crystal & system & functional & remark & shortest adsorbate-to-substrate Mo–Si bond distance [Å] & shortest adsorbate-surface Mo-Mo bond length [Å] & shortest adsorbate-to-substrate Br–Si bond distance [Å] & d_max(Mo-Br) within the adsorbate [Å] \\
\hline
MoBr₄ on Si-terminated tetragonal MoSi₂(112) in the presence of preadsorbed hydrogen (7.3 × 10¹⁴ atoms/cm²) & in-plane cell area 1.24 nm² & rev-vdW-DF2 & the surface itself rearranges; the layer rearranges into a higher form than its reference, and a lower one may exist & 2.41 & 3.27 & 2.44 & 2.79 \\